Simulation summary

* MgSr2Zn (P4/mmm): MACE-MPA-0 (machine-learned potential) (remark: without LO-TO splitting) highest Γ-point phonon frequency 149 cm⁻¹